When InAlSe<sub>3</sub> in P6<sub>1</sub> is calculated with HSE06, the calculated E<sub>gap</sub> is 2.63 eV.

We ran HSE06 on Cs<sub>3</sub>Cu<sub>2</sub>AlSn<sub>2</sub>S<sub>8</sub> in P422 and found that its calculated E<sub>gap</sub> is 2.67 eV.

We ran HSE06 on AuPaN<sub>2</sub> in R-3m and found that its calculated E<sub>gap</sub> is 2.62 eV.

When K<sub>3</sub>NdV<sub>2</sub>O<sub>8</sub> in P2<sub>1</sub>/m is calculated with GW (G₀W₀@r2SCAN) (remark: 4f levels left out), the calculated E<sub>gap</sub> is 6.26 eV.

We ran DD-RSH-CAM with spin-orbit coupling on Li4Sr2YAlSiN6 in Cm and found that its calculated E<sub>gap</sub> is 4.21 eV.

When Ag<sub>3</sub>MgAu<sub>6</sub>Al<sub>2</sub>O<sub>6</sub> in Cm is calculated with r2SCAN, the calculated E<sub>gap</sub> is 0.00 eV.

When Al<sub>3</sub>SbP<sub>2</sub> in P-42<sub>1</sub>m is calculated with HSE06, the calculated E<sub>gap</sub> is 1.40 eV.

When AlBr in F-43m is calculated with G0W0 with spin-orbit coupling, the calculated E<sub>gap</sub> is 2.86 eV.